According to harmonic transition-state theory on optB88-vdW//rev-vdW-DF2, the reaction Rh(acac)(cod)* → Rh(cod)* + acac* on Rh(111) precovered with 7.6 O per nm² (1.57 nm² cell, acac: acetylacetonate, cod: 1,5-cyclooctadiene) (remark: the same calculation in rev-vdW-DF2 missed its lab check on clean surfaces' barriers; the layer rearranges into a higher form than its reference, and a lower one may exist; the layer has a lower arrangement that the search missed; the search may have missed a lower arrangement of the layer; may be too fast, as any rise to the separated fragments isn't counted) has a log10 of the forward rate constant in s⁻¹ (200 °C) of 2.3, a log10 of the forward rate constant in s⁻¹ (300 °C) of 4.2 and a log10 of the forward rate constant in s⁻¹ (400 °C) of 5.6. According to RPBE//r2SCAN+rVV10, the removal of one surface atom as Ru(g) on initially bare RuAl(110), after adsorbing 12.0 Cl per nm² (1.00 nm² cell) (remark: not checked against measurements; a rebuilt layer, which a real surface needn't reach; an upper bound; r2SCAN+rVV10's magnetism here may be an artefact) has a removal energy (at the easiest site found, with any ligands taken from the surface) of 6.85 eV. At the HSE06 on r2SCAN geometries level, an O atom (bonded to 1 Ga and 3 Zn at 1.88 to 2.20 Å) in amorphous oxide of Ga and Zn in the atomic ratio 1:2 (pristine, quenched model 3) (remark: such values missed their lab check; a learned potential made the glass) shows a quadrupole coupling C_Q of ¹⁷O of 2.98 MHz. At the rev-vdW-DF2 level, breakdown of SiBrCH3 already adsorbed on molybdenum (110) into CH3* and SiBr* (remark: not checked against measurements) shows a reaction energy (each species adsorbed separately) of -0.82 eV. At the DFT-r2SCAN level, a Ga atom (bonded to 4 O at 1.84 to 1.89 Å) in amorphous multicomponent oxide with In, Ga and Zn cations in a mole ratio of 2:1:2 (pristine, quenched model 5) (remark: such values missed their lab check; a learned potential made the glass) shows a quadrupole coupling C_Q of ⁷¹Ga of 27.0 MHz and a field-gradient asymmetry η of 0.04. At the DFT-PBEsol level, WC in P-6m2, #187 (WC-type, uniaxial strain perpendicular to (0001), lateral lattice parameters fixed) (remark: past the first instability in r2SCAN) shows a true tensile stress (at 15% tensile strain) of 92.0 GPa, a true tensile stress (at 18% tensile strain) of 100.5 GPa, a true tensile stress (at 21% tensile strain) of 106.1 GPa, a true tensile stress (at 24% tensile strain) of 109.1 GPa, a true tensile stress (at 27% tensile strain) of 110.0 GPa and a true tensile stress (at 30% tensile strain) of 109.6 GPa. According to DFT-PBEsol, adsorbed O* on the (111) facet of Al in Fm-3m, #225 (O in a mid-terrace fcc site on unreconstructed vicinal (332), coordinated to 3 terrace Al, close-packed B-type steps (triangular microfacet), terrace width 13.1 Å, one O per 8.5 Å of step) (remark: converged only to about 0.04 eV) has a change in the work function from the clean surface's of 0.00 eV. At the r2SCAN ΔSCF on r2SCAN+rVV10 geometries level, a Co atom (in C12H9Co2O6; bonded to 5 C, and to 2 Ru of the surface) of reacted dicobalt hexacarbonyl tert-butylacetylene (split into C12H9Co2O6 (on O and Ru) and H (on Ru)) on Ru(0001), with a quarter layer of O in hcp hollows (2×2) (coverage 0.57 per nm²) (remark: its lab check passed, but had no case like this; its calibration, in a metal, may not carry over; other products may be lower; less sure for a transition metal in a compound) shows a core-level Co 2p3/2 binding energy (from the Fermi level, calibrated to one measured line) of 779.29 eV. At the LAK on r2SCAN geometries level, an O atom (bonded to 3 Ga; 2.94 Å from the defect) at an O vacancy (charge +2; the missing O was bonded to 3 Ga; nearest metals Ga at 1.6 Å, Ga at 2.1 Å, Ga at 2.7 Å, Ga at 2.7 Å and In at 3.2 Å) in a-InGaZnO4 cooled at a rate of 3 × 10¹² K/s (remark: such values missed their lab check; a learned potential made the glass; includes a lasting rearrangement of the glass) shows a quadrupole coupling C_Q of ¹⁷O of 4.79 MHz. At the rev-vdW-DF2 level, NiCl2(ad) → NiCl(ad) + Cl(ad) on Ni/Si-terminated NiSi(111) precovered with 2.6 × 10¹⁴ H atoms/cm² (slab cell with a surface area of 1.16 nm²) (remark: this method missed its lab check on clean surfaces' barriers; the layer rearranges into a higher form than its reference, and a lower one may exist; it may split as it lands) shows an activation barrier from the adsorbed reactant of 0.53 eV. According to r2SCAN-D4/SMD//B3LYP-D4 with no outer waters, the aqueous conversion of [Ba(C6H5O2)(H2O)8]⁺ (capped square antiprismatic, singlet, ligand bound by 1 phenolic O, protonated at phenolic O) to [Ba(C6H5O2)(H2O)7]⁺ (dodecahedral, singlet, ligand bound by 1 phenolic O, protonated at phenolic O) (balanced by liquid water; ligand, in any protonation state: catecholate) (remark: not checked against measurements) has a standard Gibbs energy change at 25 °C of -8.4 kJ/mol. At the DFT-HSE06 level, C substituting for Si close to the interface between SiO2 and 4H-SiC(1-100) (depth 0.3 Å on the 4H-SiC side of interface 2, 3C+1O coordination) (remark: one site in one model) shows a net spin moment (charge state +1) of 1 μB, a length of the C atom's shortest bond, to O (charge state +1) of 1.319 Å, an intrinsic atomic orbital (IAO) charge of the C atom (charge state +1) of 0.40 e and a largest Hirshfeld spin of one atom, on C (charge state +1) of 0.59 μB. According to PBEsol (partly with r2SCAN force constants) + T-matrix and Boltzmann transport, Cl(i) in 4H-SiC (4H phase, defects with charge +1, ignoring phonon scattering by free carriers, mean over crystal directions) (remark: the same calculation in r2SCAN missed its lab check on dopants that give free carriers; the defect's scattering is probably a little low) has a threshold defect concentration (lowering the lattice thermal conductivity at 300 K by 10%) of 3.8e+18 cm⁻³ and a threshold defect concentration (lowering the lattice thermal conductivity at 300 K by 50%) of 7.9e+19 cm⁻³. At the rev-vdW-DF2 level, the reaction Co(CO)3(NO)* → Co(CO)3* + NO* on Si-terminated CoSi2(111) precovered with 5.4 I per nm² (1.12 nm² cell) (remark: this method missed its lab check on clean surfaces' barriers; only an estimate, as no saddle converged) shows an activation barrier from the adsorbed reactant of 1.21 eV and an energy of the transition state relative to the gas-phase reactant of 0.91 eV. According to DFT-HSE06, a near-interface V_Si in the Si(001)/SiO2 system, interface model 3 (4.9 Å deep on the Si side of interface 1, 4 Si bonds at the site) (remark: one site in one model; one charge is only metastable; this method missed its lab check) has a vertical level above valence band of Si (charge +2 to +1) of -0.08 eV, a relaxation energy after the vertical transition (charge +2 to +1) of 0.16 eV, a vertical level above valence band of Si (charge +1 to +2) of -0.29 eV, a relaxation energy after the vertical transition (charge +1 to +2) of 0.05 eV and a mass-weighted displacement ΔQ between the charge states (+2/+1) of 1.8 amu^½ Å. According to r2SCAN ΔSCF, an In atom (neighbours O at 2.03, 2.07, 2.08, 2.14 and 2.32 Å; nearest metal Ga at 2.99 Å; 2.76 Å from the defect) at interstitial H (charge +1; as a hydroxyl; nearest metals Ga at 2.5 Å, Ga at 2.6 Å, In at 2.8 Å, Ga at 2.8 Å and In at 2.9 Å) in amorphous oxide of In and Ga in the atomic ratio 1:5 (remark: not checked against measurements; a learned potential made the glass; without the cell's charged background, about 0.2 eV higher per unit of positive charge) has a core-level In 3d binding-energy shift (relative to its element's mean in the defect-free film) of 0.34 eV. According to r2SCAN ΔSCF on r2SCAN+rVV10 geometries, an O atom (in C2H8NOSn; bonded to H and Sn) of the adsorbed product of the step (O)2Sn(NMe2)2* + H2O → (O)2Sn(NMe2)(OH)* + HNMe2 (earlier: Sn(NMe2)4 binds at O-H and loses NMe2 as HNMe2, then the grafted group loses NMe2 as HNMe2 to another O-H) on SnO2(110) (rutile), hydroxylated, with 4.7 terminal OH/nm² and 4.7 bridging OH/nm² (θ = 0.78 nm⁻²) (remark: not checked against measurements; one NMe2 had taken a further hydrogen beforehand, which the equation doesn't show; the product may have lower forms) has a core-level O 1s binding-energy shift (relative to O bonded to 2 H in gaseous H2O) of -2.87 eV, an initial-state part of the O 1s shift (relative to O bonded to 2 H in gaseous H2O) of 0.15 eV and a final-state (screening) part of the O 1s shift (relative to O bonded to 2 H in gaseous H2O) of -3.02 eV. According to PBEsol ΔSCF on r2SCAN+rVV10 geometries, a C atom (in C2H5Zn; bonded to 2 H, C and Zn) of the adsorbed product of the step O-H* + ZnEt2 → O-ZnEt* + C2H6 on hydroxylated wurtzite-phase ZnO(10-10) carrying 3.0 terminal and 3.0 bridging OH with 3.0 co-adsorbed H2O per nm² (θ = 0.75 nm⁻²) (remark: its lab check passed, but had no case like this; the product may have lower forms) has a core-level C 1s binding energy (from the vacuum level of the adsorbate-free surface, calibrated to one measured line) of 288.56 eV. At the DFT-r2SCAN level, Zr at the Cu(001)/TiN(001) coincidence interface (Cu replaced by a solute atom 0.9 Å from the interface, coverage one solute per 0.83 nm², 13 and 9 surface cells matched, relative rotation 33.7°, TiN strained 1.5% and 1.5%) (remark: not checked against measurements; an idealized interface, with no sites tried inside the TiN) shows a segregation energy from a substitutional site in bulk Cu (negative if bound) of -1.46 eV. At the HSE06 on r2SCAN geometries level, an In atom (bonded to 5 O; 2.69 Å from the defect) at an O vacancy holding two H (charge +2; as one H on metal and a hydroxyl; the missing O was bonded to 2 In and 1 Zn; nearest metals Zn at 1.9 Å, In at 2.3 Å, In at 2.5 Å, Zn at 2.7 Å and In at 3.4 Å) in amorphous oxide of In and Zn in the atomic ratio 5:1 (remark: such values missed their lab check, which had only other elements; a learned potential made the glass) shows a quadrupole coupling C_Q of ¹¹⁵In of 311 MHz. At the one-shot HSE06 on r2SCAN+rVV10 orbitals and geometries level, an unsupported (010) nanosheet comprising 2 cationic layers of orthorhombic Pca21-HfO2 (polar axis: c, surface substitution: one O by 2 F, substitutions per face: 2, cell area: 26 Å²) (remark: not checked against measurements; the bare film is only metastable; it may have no barrier to the lower form; only metastable) shows an energy change from the bare film (per O replaced by 2 F, taking up HF and giving off H2O, negative if favorable) of -2.177 eV and a change in ionisation energy from the bare film (from the bulk band edge, mean of both faces) of 2.51 eV. At the RPBE//rev-vdW-DF2 level, the reaction CH3NC(CH3)O* + O* → CH3C(O)NCH2* + OH* on Ni(111) (remark: not checked against measurements) shows a reaction energy (each species adsorbed separately) of 0.47 eV. At the DFT-HSE06 level, Au(i) in corundum (Al2O3) (charge 0, spin 1/2, about C1 symmetry, nucleus: O with 3 Al at 1.82 to 1.95 Å and 1 Au at 2.23 Å, 2.23 Å from the atom with the most spin) (remark: this charge is never the stable one) shows a net p spin on the atom (in its PAW sphere) of 0.121 electrons. At the DD-r2SCAN level, the N(O)–N(O) pair in monoclinic ZrO2 (lowest formation energy configuration for each q) (remark: not checked against measurements) shows a transition level above valence band (+4/+3) of 1.79 eV, a pressure coefficient of the transition level's height above the valence band (+4/+3) of -19 meV/GPa and a pressure coefficient of the transition level's depth below the conduction band (+4/+3) of 21 meV/GPa. At the PBEsol on HSE06 geometries level, the Bi(Ge)–P(Ge) pair in diamond-cubic Ge in Fd-3m, #227 (at the measured lattice, charge +1, spin 1/2, about Cs symmetry, nucleus: Ge with 3 Ge at 2.42 to 2.44 Å and 1 Bi at 2.70 Å, 4.52 Å from the atom with the most spin, mean of 2 alike) (remark: this charge is never the stable one; the isotropic part lacks core polarization) shows an isotropic ⁷³Ge hyperfine coupling a of -14.9 MHz and an axial ⁷³Ge hyperfine coupling b (A∥ = a + 2b) of -3.07 MHz. At the DFT-r2SCAN level, Rh(Ga) in cubic GaAs (M_tot = 0 μ_B at q = +2, M_tot = 1 μ_B at q = +1) (remark: one charge would lose its carrier to a band; such barriers missed their lab check, and real ones can be far lower) shows a Marcus capture barrier (electron capture at charge +2) of 1.65 eV, a classical capture barrier from the configuration-coordinate curves (hole capture at charge +1) of 0.07 eV and a Marcus capture barrier (hole capture at charge +1) of 0.07 eV. According to r2SCAN+rVV10, a 3-atom palladium nucleus on the surface of monolayer MoTe2 (lowest-energy isomer identified, without surface reaction) (remark: this method missed its lab check; a much lower form may have been missed; rests on an intact structure that is metastable against reacting with the surface) has a binding energy per atom against isolated adatoms (positive if bound) of 0.11 eV, an energy to detach one atom as an isolated adatom of 0.52 eV and a binding energy per atom against free atoms (positive if bound) of 2.98 eV. According to PBEsol + Landauer transport, L1₂ Al3Sc Σ3 (112)[1-10] symmetric tilt grain boundary with Ta replacing Sc (1.22 at/nm² of solute) (remark: the same calculation in r2SCAN missed its lab check on pure metals' clean boundaries; may not be converged) has a specific resistance added to the clean boundary's of 0.070 fΩ m², a specific resistance of 1.80 fΩ m², a mean electron reflection probability of 50.5 % and a Landauer conductance per area of 0.2797 ×10¹⁵ S/m². According to DFT-PBEsol, the (4 3 0) facet of Ir in Fm-3m, #225 (vicinal to (110), no surface reconstruction) (remark: not checked against measurements) has a surface energy of 3.4 J/m². According to LAK on r2SCAN geometries, a Ga atom (neighbours O at 1.85, 1.85 and 1.89 Å; H at 1.65 Å; nearest metal In at 3.33 Å; 1.65 Å from the defect) at an O vacancy with one H 3.7 Å away (charge -1; as H on metal; the missing O was bonded to 2 In and 1 Ga; the metals nearest to the vacant site are In at 2.0 Å, In at 2.0 Å, In at 3.4 Å, In at 3.4 Å and In at 3.5 Å) in amorphous oxide of In and Ga in the atomic ratio 3:1 (remark: such values missed their lab check; a learned potential made the glass; metals trap two of the electrons, and in HSE06 such forms are almost never as stable as charge +1) has a quadrupole coupling C_Q of ⁷¹Ga of 22.9 MHz and a field-gradient asymmetry η of 0.58. At the HSE06-D3(BJ)//r2SCAN+rVV10 level, the etch reaction MgF2(s) + N2H4(g) → MgF2(N2H4)(g) of bulk crystalline MgF2 in P42/mnm (remark: only r2SCAN+rVV10 has a lab check's verdict) shows an overall reaction energy per atom removed of 2.89 eV. According to HSE06-D3(BJ)//r2SCAN+rVV10, the reaction O-Si(SiCl3)Cl2* + glycol → O-Si(SiCl3)Cl(OCH2CH2OH)* + HCl (co-reactant's ligand exchange; following O-H* + Si2Cl6 → O-Si(SiCl3)Cl2* + HCl; the grafted Si is bonded to one O of the surface; SiCl3 = trichlorosilyl) on α-cristobalite SiO2(101) with 4.9 single silanols per nm² (1.63 nm² cell) has a lowest unoccupied level of the slab (after the step, with any gaseous product gone, relative to vacuum) of -1.18 eV.